First-principles data

| Formula | Space group | Method | Remark | Result |
|---|---|---|---|---|
| Pm-3m TbMg(110) on P42/mnm ZnF2(110) | - | r²SCAN+rVV10 | - | minimum distance across the interface d_min 1.95 angstrom; interfacial dipole energy -0.999 eV |
| cubic CaS(100) on orthorhombic Sb2S3(100) | - | r²SCAN+rVV10 | - | separation work 0.278 J m⁻²; minimum distance across the interface d_min 3.08 angstrom; interfacial dipole energy -0.0620 eV |
| monoclinic LiTh2B3N6 | C2/c | PBEsol | - | theoretical density 6.95 g/cm³ |
| Rh(001) on In2O3(01−12) (corundum structure) | - | r²SCAN+rVV10 | this method failed a lab check: a work of adhesion's change between two substrates | ideal work of separation (W_sep) 2.19 J m⁻²; work of adhesion Wad (at most 2γ_metal) 2.19 J m⁻²; equilibrium wetting angle θeq 107 degrees |